Calculated properties

## TiHfSe2Te2, two-dimensional crystal, biaxially strained in plane by +2%
DFT (PBEsol) results
remark: doubtful
density of states within about 0.2 eV of the Fermi level: 0.297 states/eV per atom

## monoclinic In5N2P3 (Cm), under biaxial strain of -1% in the (11-20) plane
r2SCAN meta-GGA results
density of states within about 0.2 eV of the Fermi level: 0.068 states/eV per atom
energy relative to the unstrained cell: 1.980 meV/atom
mean in-plane stress, positive in tension: -1.540 GPa